DFT results

Calculations on a vanadium substitutional on Si neighboring a missing Si atom in 4H-carborundum [P63mc] (4H polytype, charge -2, spin 1/2, on the hexagonal site of Si and the quasi-cubic site of Si, about C1 symmetry, nucleus: C with 3 Si at 1.82 to 1.83 Å, with the most spin) with r2SCAN on HSE06 geometries (remark: the ground state is unsure) yield a N↑ − N↓ in the atom's Voronoi cell of 0.598 electrons.
With r2SCAN on HSE06 geometries, we obtain for C on O's site next to Ta on Hf's site in monoclinic HfO2 [P21/c] (charge 0, spin 1/2, on the O site with 4 Hf at a mean 2.20 Å, about C1 symmetry, nucleus: C with 1 Ta at 2.03 Å and 3 Hf at 2.25 to 2.34 Å, part of the defect and with the most spin) (remark: this charge is never the stable one) a N↑ − N↓ in the atom's Voronoi cell of 0.680 electrons.